Simulation summary

| crystal | symmetry | method | result |
|---|---|---|---|
| Zn₅Cu₃La₂ | #115 | r²SCAN | heat of formation -0.26 eV atom⁻¹ |
| PdCa₅ | #62 | r²SCAN | ⟨V_Bader⟩(Ca) 27.3 Å3; ⟨V_Bader⟩(Pd) 65.5 Å3 |
| C₄H₈N₁₀O₆ | #14 | r²SCAN+rVV10 | E above hull 386 meV/atom; E_coh 4.37 eV atom⁻¹; density 1.91 g cm⁻³ |
| CeCoP₂O₈ | #12 | r²SCAN+U | d_NN(P–O) 1.53 Å; d_NN(Co–O) 2.05 Å; d_NN(Ce–O) 2.39 Å |